Calculations on KGa2PaBr8 (P2/m, No. 10) with r²SCAN+rVV10 yield an electrons per atom (filled shells, K 3p) of 6.0, a band centre from the valence band top (filled shells, K 3p) of -13.20 eV, an electrons per atom (filled shells, Ga 4s) of 1.9, a band centre from the valence band top (filled shells, Ga 4s) of -3.13 eV, an electrons per atom (filled shells, Ga 4p) of 1.0 and an electrons per atom (filled shells, Pa 6d) of 2.6. With r²SCAN+rVV10, we obtain for C8H12CuN6O6S2 (P21/c) an electrons per atom (filled shells, Cu 3d) of 9.3, a band centre from the valence band top (filled shells, Cu 3d) of -2.29 eV, an electrons per atom (filled shells, C 2p) of 2.7, a band centre from the valence band top (filled shells, C 2p) of -5.05 eV, an electrons per atom (filled shells, O 2p) of 4.5 and a band centre from the valence band top (filled shells, O 2p) of -3.72 eV. Calculations on La4Pd3Sb8 (P-4m2, No. 115) with r²SCAN+rVV10 yield an electrons per atom (filled shells, Sb 5s) of 1.6, a band centre from the Fermi level (filled shells, Sb 5s) of -9.20 eV, an electrons per atom (filled shells, Sb 5p) of 3.4 and a band centre from the Fermi level (filled shells, Sb 5p) of -2.52 eV. With r²SCAN+rVV10, we obtain for PtGeSe4 (C2/m) an electrons per atom (filled shells, Pt 5d) of 8.4, a band centre from the valence band top (filled shells, Pt 5d) of -4.29 eV, an electrons per atom (filled shells, Ge 4s) of 1.4, a band centre from the valence band top (filled shells, Ge 4s) of -9.14 eV, an electrons per atom (filled shells, Ge 4p) of 2.3 and an electrons per atom (filled shells, Se 4p) of 4.3. Calculations on Ca2Pd4Ga3Si (P-4m2) with DFT-r2SCAN yield an electrons per atom (filled shells, Si 3p) of 3.0 and a band centre from the Fermi level (filled shells, Si 3p) of -3.26 eV. Calculations on Ag6GaAl (R-3, No. 148) with DFT-r2SCAN yield an electrons per atom (filled shells, Al 3p) of 2.6 and a band centre from the Fermi level (filled shells, Al 3p) of -3.14 eV. With DFT-r2SCAN, we obtain for BiZnF6 (P-31c, No. 163) an electrons per atom (filled shells, Bi 6s) of 1.5, a band centre from the Fermi level (filled shells, Bi 6s) of -8.09 eV, an electrons per atom (filled shells, Bi 6p) of 0.9, a band centre from the Fermi level (filled shells, Bi 6p) of -5.14 eV, an electrons per atom (filled shells, Zn 3d) of 9.9 and a band centre from the Fermi level (filled shells, Zn 3d) of -4.27 eV. Calculations on GdCr2Si2 (I4/mmm, No. 139) with DFT-r2SCAN yield an electrons per atom (filled shells, Si 3p) of 3.1 and a band centre from the Fermi level (filled shells, Si 3p) of -2.95 eV. With DFT-r2SCAN, we obtain for V6MnRh (Amm2, No. 38) an electrons per atom (filled shells, V 3d) of 4.0, a band centre from the Fermi level (filled shells, V 3d) of -1.67 eV, an electrons per atom (filled shells, Mn 3d) of 5.9, a band centre from the Fermi level (filled shells, Mn 3d) of -1.95 eV, an electrons per atom (filled shells, Rh 4d) of 8.2 and a band centre from the Fermi level (filled shells, Rh 4d) of -3.99 eV. Calculations on NiAuSn6 (R-3) with DFT-r2SCAN yield an electrons per atom (filled shells, Ni 3d) of 8.9, a band centre from the Fermi level (filled shells, Ni 3d) of -2.17 eV, an electrons per atom (filled shells, Au 5d) of 9.6, a band centre from the Fermi level (filled shells, Au 5d) of -4.97 eV, an electrons per atom (filled shells, Sn 5s) of 1.6 and a band centre from the Fermi level (filled shells, Sn 5s) of -6.86 eV. With DFT-r2SCAN, we obtain for KNa2Tl3F6 (C2/m) an electrons per atom (filled shells, K 3p) of 6.0, a band centre from the valence band top (filled shells, K 3p) of -11.19 eV, an electrons per atom (filled shells, Tl 6s) of 1.7, a band centre from the valence band top (filled shells, Tl 6s) of -2.77 eV, an electrons per atom (filled shells, Tl 6p) of 0.6 and a band centre from the valence band top (filled shells, Tl 6p) of -3.02 eV. With DFT-r2SCAN, we obtain for filled beta-Mn-type Mo3Re2C an electrons per atom (filled shells, Mo 4d) of 5.1, a band centre from the Fermi level (filled shells, Mo 4d) of -3.14 eV, an electrons per atom (filled shells, Re 5d) of 5.8, a band centre from the Fermi level (filled shells, Re 5d) of -3.15 eV, an electrons per atom (filled shells, C 2p) of 3.2 and a band centre from the Fermi level (filled shells, C 2p) of -4.73 eV.